[revPBE+D3] monoclinic V₆O₁₃ (C2/m, No. 12): isotropic shear modulus = 65.9 GPa, isotropic Young's modulus = 175 GPa, isotropic Poisson's ratio = 0.328, stiffness matrix element C11 = 281 GPa, stiffness matrix element C12 = 164 GPa, stiffness matrix element C13 = 92.6 GPa